Simulation summary

CsLaS2 (R-3m, rhombohedral), neutral Cs vacancy (VCs), 28-atom supercell, +2% in-plane biaxial strain, (0001)-oriented in the ordered crystal's frame, pure-element reservoirs; r²SCAN (remark: doubtful: it includes the strain energy of another functional's geometry); E_form: 3.87 eV